Computed values

r²SCAN gives Br4Cs4FrH in I4/m (remark: doubtful) a hole effective mass m_h* harmonically averaged over directions of 2.774 m_e.
rev-vdW-DF2 gives Al3Ga2N5 in R3m a CBM effective mass of 0.25 m_e.
GGA-PBEsol gives BiHgKSr in F-43m (remark: doubtful) a low-frequency dielectric constant of 34.9.
r²SCAN+SOC gives Au2CuNiSn2 in Immm ([001] axis strained uniaxially by +0.75%) a N(E) within ~0.2 eV of E_F of 0.406 states/eV per atom.
GGA-PBEsol predicts that LaPdMnGe2 in I-4m2 (at 10 GPa) has a cell volume per atom of 17.3 Å³ per atom.
HSE predicts that Cu3HgPd2 in P-3m1 (remark: doubtful: the cell and its end members may not have kept one structure) has a ΔE_mix vs. Pm-3m PdCu and Pm-3m HgCu of -54.90 meV per atom.
GGA-PBEsol gives Ba2O6RuSr in R-3 (remark: not the ground state) a C44 of 11.92 GPa and a maximum local spin moment of 1.059 μ_B.
GW (G0W0 from PBE) predicts that AlN in F-43m (+1% isotropic strain within the (001) plane) has a calculated VBM–CBM gap of 4.51 eV. In experiments on unstrained AlN (zinc blende, F-43m), the band gap is 5.34 eV (indirect).
DFT-LDA predicts that AlAu5Li in P4/mmm has a N(E) within ~0.2 eV of E_F of 0.304 states/eV per atom.
EAM (force field) gives Al4FeNi3 in P4/mmm (+2.4% isotropic strain within the (100) plane) a cell volume per atom of 13.6 Å³ per atom.
PET-OMat-S (machine-learned potential) predicts that C2CuSSc4 in P-6m2 has a lowest zone-centre optic mode frequency (negative when imaginary) of 87.75 cm^-1.
r²SCAN gives BeCd4Te5 in R3m ([0001] axis strained uniaxially by -1%) an E_strain of 0.627 meV per atom and a σ_uniaxial (tensile > 0) of -0.613 GPa.
HSE predicts that Al2GaN6Sc3 in P3m1 (remark: without LO-TO splitting) has a highest optical phonon frequency at Γ of 802 cm^-1.
DFT-LDA predicts that AgPbIrH6 in P3m1 (remark: doubtful) has a CBM effective mass of 0.66 m_e.
GGA-PBEsol gives Mo2N3V in R32 a bulk resistivity at room temperature of 12.3 μΩ-cm.
PET-MAD-S 1.6 (machine-learned potential) gives RhLiCu4 in F-43m a longitudinal sound velocity v_l (polycrystalline) of 5.127 km s⁻¹, a polycrystalline transverse sound velocity of 2.772 km s⁻¹ and a Debye temperature from elastic constants of 396.7 K.
PET-MAD-S 1.6 (machine-learned potential) gives As3In4N in Amm2 (remark: without LO-TO splitting) a highest optical phonon frequency at Γ of 444 cm^-1.
HSE06+D3 gives CdI6Pb2 in P-31m (at p = 1.5 GPa) a lattice constant a of 7.660 angstrom, a lattice constant c of 6.754 angstrom, a theoretical density of 6.234 g/cm3, an average distance from each atom to its closest neighbor of 3.043 angstrom, a d_min(I–first shell) of 3.002 angstrom and a longest I–X distance (X = first-shell neighbor) of 3.187 angstrom.
GGA-PBEsol gives Cu2Si in Cmcm a bulk resistivity at room temperature of 10.4 μΩ-cm.
GGA-PBEsol predicts that Ti5Ir in Cmmm has an E_form of -0.36 eV/atom.
r²SCAN predicts that AgAuBaF6 in C2 (under +4.5% shear between [001] and [010]) has an E_strain of 0.132 meV per atom and a shear component of the stress tensor of 0.060 GPa.
GGA-PBEsol gives CaMg3Se4 in Pm-3m a hole effective mass m_h* harmonically averaged over directions of 0.320 m_e, a Voigt–Reuss–Hill shear modulus of 40.06 GPa, a modulus of elasticity (Hill average) of 98.54 GPa, a max. Γ phonon freq. (computed cell) of 264.6 cm^-1, a ΔE_mix vs. Fm-3m MgSe and Fm-3m CaSe of 47.82 meV per atom and a ν_VRH of 0.230.
PET-OMAD-S (machine-learned potential) gives Ba2Cu3O6Sr in C2/m (+2.4% isotropic strain within the (100) plane) an E_strain of 10.93 meV per atom and a ⟨σ_∥⟩ (tension positive) of 4.959 GPa.
GAM predicts that Hf3ZrO8 in C2/m has a lowest zone-centre optic mode frequency (negative when imaginary) of 80.64 cm^-1.
r²SCAN+rVV10 gives Br2CdFTl in P21/m a CBM effective mass of 0.51 m_e.
r²SCAN gives H4Rb4S3Te in Cm (remark: without LO-TO splitting) a highest optical phonon frequency at Γ of 4282 cm^-1.
r²SCAN gives Hf3N3Zr in R3m a cell volume per atom of 13.4 Å³ per atom.
optB88-vdW predicts that BiCuZn in F-43m has a lowest zone-centre optic mode frequency (negative when imaginary) of 87.77 cm^-1.
GGA-PBEsol gives BaMnSbSn in Cmcm a cell volume per atom of 27.4 Å³ per atom.
GGA-PBEsol predicts that CdCuY in I4mm (remark: without LO-TO splitting) has a highest optical phonon frequency at Γ of 164 cm^-1.
DFT-LDA predicts that ClN3Pb in P21/m ([001] axis strained uniaxially by +2.4%) has a calculated lowest direct bandgap of 2.783 eV.
GGA-PBEsol predicts that IrSiTa in F-43m has a low-frequency dielectric constant of 25.1.